Simulation summary

1. Sr₂PdZn [R3m, no. 160], neutral Zn monovacancy, Zn-rich conditions: r²SCAN formation energy 0.9 eV
2. YSc₂N₃ [C2/m, no. 12], neutral N monovacancy, N-rich conditions: r²SCAN formation energy 2.8 eV